First-principles data

| formula | symmetry | system | functional | result |
|---|---|---|---|---|
| trigonal MoN | P3m1 | Mo-site Zr, 1-in-18 replacement | HSE06 | substitutional energy -3.10 eV |
| BaMnP2S8 | P-3 | - | PBEsol | bulk modulus B 36 GPa |